Compound  System  Theory  Remark  Result
monolayer CdCl$_2$ on monolayer SnSe$_2$ in antiparallel AbC BaC stacking  site order bottom to top, uppercase = anion, coherently strained layers  rev-vdW-DF2  not checked against measurements; sensitive to the choice of valence shells  ΔE vs. AbC AcB stacking 0.39 meV per unit cell; interlayer distance between facing atomic planes 3.068 Å
bilayer of PtSSe (S-Pt-Se from the bottom) in AbC BaC stacking  stacking sequence read from the bottom up, capital letters denote anions  HSE06-D3(BJ) on r2SCAN+rVV10 geometries  not checked against measurements; sensitive to the layer spacing, which this method didn't relax  ΔE vs. AbC AcB stacking -14.36 meV per unit cell